{"compound": "Hf3CuZn8", "space_group": "Cm, no. 8", "system": "neutral vacancy on the zinc sublattice (VZn) (site 4 of 4), periodic cell with 36 atoms", "method": "r2SCAN", "avg. 1NN radial relaxation around the defect (+ outward, − inward) [angstrom]": -0.096, "maximum displacement of a host atom from its unrelaxed position [angstrom]": 0.211}